| Formula | Symmetry | System | Theory | Remark | Result |
|---|---|---|---|---|---|
| Ge(111):H (1 H per top Ge) | - | etch step (*Ge)SiCl3 + HCl(g) → *GeH + SiCl4(g) (HCl breaking the last Si-Ge back bond), 1.25 nm² cell | r2SCAN+rVV10 | its k-points omit Γ, so the gap may be too wide | lowest unoccupied orbital energy ε_LUMO of the slab relative to E_vac (post-step, any volatile product removed) -3.20 eV |
| BAs | F-43m, No. 216 | under a constant hydrostatic pressure of 4 GPa, in shear on (111) along [11-2], other stresses relaxed, stress and strain counted from the hydrostatic state | r2SCAN | - | ε_⊥ (normal to the slip plane) at shear strain γ = 42% 0.8 %; ε_⊥ (normal to the slip plane) at shear strain γ = 45.5% 0.8 %; ε_⊥ (normal to the slip plane) at shear strain γ = 49% 0.8 %; ε_⊥ (normal to the slip plane) at shear strain γ = 52.5% 0.8 %; ε_⊥ (normal to the slip plane) at shear strain γ = 56% 0.7 % |
| bare Nb(110) following bromine adsorption, 6.5 × 10¹⁴ cm⁻² Br added | - | reaction Br(g) → Br(surface), 0.92 nm² cell | RPBE//r2SCAN+rVV10 | r2SCAN+rVV10 missed its lab check | mean ΔE_rxn from zero up to this coverage -3.67 eV |
| clean Cu(110) | - | band of the symmetric Si-C stretch of CH3 bonded to Si (one mode per cell) at the reacting site after the step SiMe3(NMe2) → SiMe3* + NMe2*, 1.1 nm² cell | rev-vdW-DF2 | such values missed their lab check in r2SCAN+rVV10; the product may have lower forms | harmonic frequency 594 1/cm |
| clean Ru(0001) | - | band of the skeletal bend at C bonded to O and W (mixed with the skeletal bend at W bonded to four C and four Ru; the higher in wavenumber of 2 such; 2 modes per cell) at the reacting site after the step W(CO)5* → W(CO)4* + CO* (earlier: W(CO)6 dissociates at its bond to CO), 1.0 nm² cell | rev-vdW-DF2 | such values missed their lab check in r2SCAN+rVV10; the product may have lower forms | intensity-weighted average harmonic wavenumber 483 1/cm |
| In-doped monoclinic HfO2 (P21/c) with In on 6.25% of cation sites and charge-compensating vacancies on 1.56% of O sites | - | clamped to the polar phase's (001) plane at +2% biaxial strain, in its own lowest orientation, one quasi-random Hf30In2O63 cell | PBEsol | not checked against measurements | energy difference from the polar Pca2_1 film, E − E_film(Pca2_1) -88.8 meV per formula unit |
| 2H-MoTe2 (P63/mmc) containing 1.6×10²¹ cm⁻³ substitutional N_Te defects (6.25% of Te sites) | - | bulk layered crystal, periodic array of neutral dopants, at the undoped r2SCAN+rVV10 lattice, no spin-orbit coupling | TASK on r2SCAN+rVV10 geometries | not checked against measurements | band velocity ratio to the undoped crystal, valence band, unfolded from the dopant superlattice, at the one-hole-per-dopant level 0.94; spectral weight retained by the unfolded valence band at the level one hole per dopant would reach 58 %; fraction of valence-band states on N at the Fermi energy set by one hole per dopant 0.3 %; share of the band on the replaced atom before doping, valence band, at the level that one hole per dopant would reach 1.1 % |
| Ni3Si | Pm-3m, No. 221 | Fe_Si center, rich limits set by the pure elements or spontaneous vacancies, ignoring other compounds | r2SCAN | not checked against measurements | Fe impurity formation energy in the Ni-rich limit, referenced to bulk Fe -0.10 eV; Fe impurity formation energy in the Si-rich limit, referenced to bulk Fe 1.64 eV |
| the transition state of the gas-phase protolysis MoF5 + N2H4 → Mo(NH2NH)F4 + HF | - | doublet path | ωB97X-D3(BJ) | - | interatomic distance R(H-F) of the incipient bond 1.13 Å; MBO of the forming H–F bond 0.54 |
| densified amorphous SiO2 | - | reaction Si-O + NH3 → Si-NH2 + H-O of one molecule with one Si-O bond, at one 1.61 Å bond picked as typical, with the attacked Si bonded to 4 O, and the leaving O to 2 Si at an angle of 148° to the bond | r2SCAN+rVV10 | not checked against measurements; the glass is a bond-switching model | energy of the unreacted molecule adjacent to the bond vs. the isolated molecule and guest-free glass -0.19 eV |
| (-111)-oriented monoclinic ZrO2 after surface hydroxylation (4.5 × 10¹⁴ OH/cm² in bridging sites) | - | C atom (bonded to 3 H and Al; C-Al 1.97 Å) of intact adsorbed AlMe2Cl, coverage 0.75 per nm² | r2SCAN+rVV10 | partly dissociated, with a bond stretched by over 18%; a bond of the surface opens | C-H bond length (min) 1.09 Å; longest C–H bond length 1.10 Å; vertical offset Δz from the highest non-H atom of the pre-adsorption surface 1.9 Å |
| hexagonal La2O3(0001) hydroxylated to 10.0 OH groups/nm² | - | Al atom (in C2H6AlO; bonded to O and C, and to 2 O of the surface) of the adsorbed product of the step O-AlEt2* + H2O → O-AlEt(OH)* + C2H6 (earlier: AlEt3 monomer binds at O-H and loses Et as C2H6), coverage 0.83 per nm² | r2SCAN ΔSCF on r2SCAN+rVV10 geometries | not checked against measurements; one of several forms of this termination; the surface is metastable, as it has a lower form; the product may have lower forms; a little less sure, as it converged slowly | ΔBE(Al 2p3/2) relative to Al bound to 3 C in TEAl vapor -1.97 eV; final-state (screening) part of the Al 2p3/2 shift (relative to Al bonded to 3 C in gaseous AlEt3) -0.92 eV |